Simulation summary

We ran PBE on the neutral Zn vacancy (site 4 of 4) in MgO₅Zn₄ in R3m (relative to the pure elements, supercell of 30 atoms) and found that its formation energy is 5.39 eV.
We ran r²SCAN+D3(BJ) on the neutral S vacancy (site 2 of 8) in Mo₂S₈TaW in P3m1 (relative to the pure elements, supercell of 36 atoms) and found that its formation energy is 3.14 eV.